Computed values

TaNb2N3 in P-6m2, (11-20) surface, 7.3 Å film by DFT-r2SCAN -> γ_surf 3.3 J m⁻²
chalcopyrite ZnSnP2 in I-42d, (110) surface, 3.9 Å film by DFT-PBE (remark: doubtful: it includes the strain energy of another functional's geometry) -> γ_surf 0.6 J m⁻²
hexagonal NiTe (11-20), 7.9 Å thick film by DFT-r2SCAN -> γ_surf 0.5 J m⁻²
α-CTa₂ (11-20) in #164, 6.2 Å thick film by DFT-r2SCAN (remark: doubtful: it includes the strain energy of another functional's geometry) -> γ_surf 3.8 J m⁻²
Pd (110), 9.7 Å thick film by DFT-PBE -> γ_surf 1.6 J m⁻² [experimental value: Pd (fcc, Fm-3m): mean surface energy = 2.1 J/m²]
SnO2 in P3121, (0001) surface, 8.5 Å film by DFT-r2SCAN -> γ_surf 0.6 J m⁻²
rhombohedral ordered Cd₀.₅Hg₀.₅S (11-20) in #160, 6.2 Å thick film by PET-OMat-S (machine-learned potential) -> γ_surf 0.3 J m⁻²
TiNbC2 in R-3m, (10-10) surface, 5.4 Å film by r2SCAN+rVV10 (remark: doubtful: it includes the strain energy of another functional's geometry) -> γ_surf 4.1 J m⁻²
trigonal SnLi₂N₂ (11-20) in #164, 9.8 Å thick film by MACE-MPA-0 (machine-learned potential) -> γ_surf 1.2 J m⁻²
cubic CdO (001) in #225, 9.4 Å thick film by optB86b-vdW (remark: doubtful: it includes the strain energy of another functional's geometry) -> γ_surf 0.8 J m⁻² [experimental value: CdO (Fm-3m): mean surface energy = 0.5 J/m² (rough surface enthalpy from heat of dissolution of powder, heat of solution calorimetry)]
rhombohedral CoLaO₃ (11-20), 10.8 Å thick film by DFT-r2SCAN (remark: doubtful: it includes the strain energy of another functional's geometry) -> γ_surf 1.5 J m⁻²
ZnTe (110), 4.4 Å thick film by WC (remark: doubtful: it includes the strain energy of another functional's geometry) -> γ_surf 0.3 J m⁻² [experimental value: surface energy = 0.56 J/m² ((110) face, fracture energy, fracture experiments)]
monoclinic Mo₅Ti₂ (100) in #12, 9.8 Å thick film by DFT-r2SCAN -> γ_surf 2.7 J m⁻²
YAl2Ge2 in P-3m1, (11-20) surface, 8.5 Å film by revPBE (remark: doubtful: it includes the strain energy of another functional's geometry) -> γ_surf 0.8 J m⁻²
orthorhombic GaIn₂Sb₃ (010) in #44, 13.5 Å thick film by DFT (LDA) (remark: doubtful: it includes the strain energy of another functional's geometry) -> γ_surf 0.5 J m⁻²
orthorhombic Al₄TaTi (010) in #38, 5.9 Å thick film by DFT-PBE -> γ_surf 1.9 J m⁻²
orthorhombic InSb (010) in #59, 15.2 Å thick film by WC (remark: doubtful: it includes the strain energy of another functional's geometry) -> γ_surf 0.4 J m⁻²
orthorhombic GaLiS₂ (110), 10.1 Å thick film by DFT (LDA) (remark: doubtful: it includes the strain energy of another functional's geometry) -> γ_surf 0.8 J m⁻²
sanmartinite (WZnO₄), (001) face, 7.5 Å thick film by vdW-DF -> γ_surf 1.1 J m⁻²
MgO (110), 14.9 Å thick film by DFT-PBE -> γ_surf 2.1 J m⁻² [experimental value: MgO (Fm-3m): mean surface energy = 1.2 J/m² (298 K)]
orthorhombic CdSb (010) in #61, 4.1 Å thick film by PBE+D3(BJ) (remark: doubtful: it includes the strain energy of another functional's geometry) -> γ_surf 0.5 J m⁻²
orthorhombic MoGeSi (100) in #31, 10.1 Å thick film by DFT (LDA) -> γ_surf 2.3 J m⁻²
CoPd in P-3m1, (10-10) surface, 9.1 Å film by PBE+rVV10L (remark: doubtful: it includes the strain energy of another functional's geometry) -> γ_surf 1.9 J m⁻²
tetragonal PtRb₃O₂ (100) in #136, 13.0 Å thick film by DFT-PBE -> γ_surf 0.4 J m⁻²